Simulation summary

Calculations on GaAlN2 (P3m1) with HSE06@PBE yield a computed smallest direct gap of 3.864 eV.

With PET-OMAD-S (machine-learned potential), we obtain for magnesium germanium nitride (MgGeN₂) (R3m, #160) (biaxially strained by +2% in the (0001) plane, cell otherwise fixed) (remark: without LO-TO splitting) a highest zone-center phonon frequency of 789 cm⁻¹.